According to r²SCAN+rVV10, a C atom (in C5H7O2; bonded to O and 2 C; one of 2 alike) of the adsorbed product of the step Cu(acac)2 → Cu(acac)* + acac* on clean Al(111) (adsorbed at a surface density of 0.91 × 10¹⁴ per cm²) (remark: the product may have lower forms) has a bond length C-O of 1.28 Å, a shortest bond length C-C of 1.40 Å, a longest bond length C-C of 1.49 Å and a height above the adsorbate-free surface's top heavy atom of 3.2 Å.
According to RPBE at r²SCAN's lattice, a C atom occupying an O lattice site next to a Mg atom occupying a Hf lattice site in o-HfO2 in Pca21, #29 (q = -1, 3-coordinate O site, point group C1) has a bond length C-O (at the defect) of 1.433 Å.